At the r2SCAN level, intermetallic Cu2Ag2Zn3 (space group C2/m) shows a formation enthalpy of -0.02 eV/atom.

According to r2SCAN, MgTiRh2 (space group P4/mmm) has a formation enthalpy of -0.84 eV/atom.